Computed values

Pd6AgZn in C2/m was studied in r2SCAN, where its mean Bader basin volume (Pd) equals 15.6 Å³, its mean Bader basin volume (Ag) equals 14.9 Å³ and its mean Bader basin volume (Zn) equals 11.2 Å³.
Within r2SCAN+U, Mn2HfSnO6 in R3 is found to have a mean Bader basin volume (Mn) of 10.5 Å³, a mean Bader basin volume (Hf) of 10.0 Å³, a mean Bader basin volume (Sn) of 9.9 Å³ and a mean Bader basin volume (O) of 13.1 Å³.
Ba8In3Ga2 in Cmmm was studied in r2SCAN, where its mean Bader basin volume (Ba) equals 37.1 Å³, its mean Bader basin volume (In) equals 55.8 Å³ and its mean Bader basin volume (Ga) equals 58.7 Å³.
CaY2ScCo in P4/mmm was studied in r2SCAN, where its mean Bader basin volume (Ca) equals 19.8 Å³, its mean Bader basin volume (Y) equals 27.5 Å³, its mean Bader basin volume (Sc) equals 22.8 Å³ and its mean Bader basin volume (Co) equals 45.2 Å³.
Mn8O13F3 in P1 was studied in r2SCAN+U, where its mean Bader basin volume (Mn) equals 7.1 Å³, its mean Bader basin volume (O) equals 11.3 Å³ and its mean Bader basin volume (F) equals 10.6 Å³.
BiZn2IrO8 in Cmmm was studied in r2SCAN, where its mean Bader basin volume (Bi) equals 13.3 Å³, its mean Bader basin volume (Zn) equals 8.6 Å³, its mean Bader basin volume (Ir) equals 10.2 Å³ and its mean Bader basin volume (O) equals 12.2 Å³.
Within r2SCAN, RbGaH2 in Pnma is found to have a mean Bader basin volume (Rb) of 29.1 Å³, a mean Bader basin volume (Ga) of 21.6 Å³ and a mean Bader basin volume (H) of 14.2 Å³.
AmTa4O11 in P6322 was studied in r2SCAN, where its mean Bader basin volume (Am) equals 20.3 Å³, its mean Bader basin volume (Ta) equals 9.1 Å³ and its mean Bader basin volume (O) equals 13.4 Å³.
Within r2SCAN+rVV10, Na(CH4ON2)Cl·H2O in C2 is found to have a mean Bader basin volume (Na) of 8.5 Å³, a mean Bader basin volume (C) of 4.2 Å³, a mean Bader basin volume (O) of 18.6 Å³, a mean Bader basin volume (N) of 17.9 Å³, a mean Bader basin volume (H) of 2.9 Å³ and a mean Bader basin volume (Cl) of 34.4 Å³.
MgTa2Ru5B2 in P4/mbm was studied in r2SCAN, where its mean Bader basin volume (Mg) equals 4.7 Å³, its mean Bader basin volume (Ta) equals 13.1 Å³, its mean Bader basin volume (Ru) equals 16.8 Å³ and its mean Bader basin volume (B) equals 7.1 Å³.
Within r2SCAN+rVV10, C19H18O in C2 is found to have a mean Bader basin volume (C) of 10.6 Å³, a mean Bader basin volume (H) of 6.1 Å³ and a mean Bader basin volume (O) of 17.0 Å³.
Within r2SCAN, HfPt5As in P4/mmm is found to have a mean Bader basin volume (Hf) of 11.3 Å³, a mean Bader basin volume (Pt) of 18.2 Å³ and a mean Bader basin volume (As) of 13.6 Å³.
CeHfFe2H6 in R-3m was studied in r2SCAN, where its mean Bader basin volume (Ce) equals 18.7 Å³, its mean Bader basin volume (Hf) equals 12.5 Å³, its mean Bader basin volume (Fe) equals 14.3 Å³ and its mean Bader basin volume (H) equals 5.7 Å³.
SrRuO4 in I41/amd was studied in r2SCAN, where its mean Bader basin volume (Sr) equals 16.5 Å³, its mean Bader basin volume (Ru) equals 12.7 Å³ and its mean Bader basin volume (O) equals 17.6 Å³.
CeRhPbH2 in P63/mmc was studied in r2SCAN, where its mean Bader basin volume (Ce) equals 21.1 Å³, its mean Bader basin volume (Rh) equals 20.7 Å³, its mean Bader basin volume (Pb) equals 24.4 Å³ and its mean Bader basin volume (H) equals 6.3 Å³.
Within r2SCAN, Tm2Fe17C3 in R-3m is found to have a mean Bader basin volume (Tm) of 14.4 Å³, a mean Bader basin volume (Fe) of 12.4 Å³ and a mean Bader basin volume (C) of 10.6 Å³.